First-principles data

| Compound | Space group | Method | Remark | Result |
|---|---|---|---|---|
| BSiPN₄ | #146 | PBEsol | - | directionally averaged hole effective mass (harmonic mean) 1.145 m_e; shear modulus (VRH average) 87.01 GPa; Hill-averaged Young's modulus 229.8 GPa; elastic tensor component C11 444.4 GPa; elastic tensor component C12 121.0 GPa |
| pyrochlore Lu₂Hf₂O₇ | #227 | optB88-vdW | doubtful | directionally averaged hole effective mass (harmonic mean) 1.204 m_e |
| RbIrTe2 | P63/mmc | r2SCAN | - | directionally averaged hole effective mass (harmonic mean) 1.256 m_e |
| ordered Mg₀.₇₅Cd₀.₂₅O | #25 | TASK | - | directionally averaged hole effective mass (harmonic mean) 1.008 m_e |
| In₃Ga₂Al₂P₇ | #160 | MS-PBEl | - | directionally averaged hole effective mass (harmonic mean) 0.260 m_e |
| Sc₂Se₃ | #11 | r2SCAN | - | directionally averaged hole effective mass (harmonic mean) 0.511 m_e |
| Sn4Se5S3 | Cm | PBEsol | doubtful: the gap is so narrow that the bands may be inverted | directionally averaged hole effective mass (harmonic mean) 0.611 m_e |
| ZnSnO3 | C2/m | r2SCAN+rVV10 | doubtful | directionally averaged hole effective mass (harmonic mean) 2.449 m_e |